First-principles data

Calculations on TiTa5B12 (P6/mmm) with r2SCAN meta-GGA yield a magnetic moment of 0.00 μ_B/atom.
Calculations on ilmenite-type TiSnO3 with r2SCAN+rVV10 yield a magnetic moment of 0.00 μ_B/atom.